* hydroxylated monoclinic HfO2(-111) surface (2.3 terminal OH/nm², 2.3 bridging OH/nm²), surface Hf atom (bonded to 6 O, and to O of the adsorbate; 1.5 Å below the adsorbate-free surface's top heavy atom; one of 2 alike) beside the adsorbed product of the step O-H* + Hf(OtBu)4 → O-Hf(OtBu)3* + tBuOH, adsorbate coverage of 0.76 per nm²: r²SCAN ΔSCF on r²SCAN+rVV10 geometries (remark: its lab check passed, but had no case like this; the product may have lower forms; less sure for a transition metal in a compound) binding energy offset of the hafnium 4f7/2 photoemission peak from the substrate's own peak 0.21 eV, initial-state term of ΔE_B(Hf 4f7/2) relative to the substrate line 0.14 eV, Hf 4f7/2 core-level shift from the substrate line (final-state part only) 0.07 eV
* α-cristobalite SiO2(101) with 4.9 Q³ silanols/nm², Hf atom (in Cl3H2HfO3Si; bonded to 3 O, and to 2 O of the surface) of the adsorbed product of the step Hf-O-H* + SiCl4 → Hf-O-SiCl3* + HCl (earlier: HfCl4 binds at O-H and loses Cl as HCl, then H2O replaces the grafted group's Cl with OH, releasing HCl (three times)), adsorbate coverage of 0.61 per nm²: HSE06 ΔSCF on r²SCAN+rVV10 geometries (remark: not checked against measurements; the product may have lower forms; less sure for a transition metal in a compound) XPS chemical shift of Hf 4f7/2 vs. Hf bonded to 4 Cl in HfCl4(g) -1.27 eV